initially bare ZrN(100) after substitution of 7.2 N per nm², each by 3 F, 0.84 nm² cell
functional: r2SCAN+rVV10
remark: a rebuilt layer, which a real surface needn't reach; from a provisional projection
average Zr-N back-bond ICOHP before surface modification (bonds that stay intact, surface Zr that receives 1 added F): -3.19 eV
ICOHP_avg,after of retained Zr–N back bonds for surface Zr coordinated by 1 added F: -3.57 eV

AlN(0001) with every outermost Al singly capped (NH₂:NH₃ = 3:1), after adsorptive uptake of 4.0 HCl nm⁻², 1.00 nm² cell
functional: r2SCAN+rVV10
remark: from a provisional projection; the polar slab has an unscreened field
average Al-N back-bond ICOHP before surface modification (bonds that stay intact, surface Al that receives 1 added Cl): -5.56 eV
ICOHP_avg,after of retained Al–N back bonds for surface Al coordinated by 1 added Cl: -5.65 eV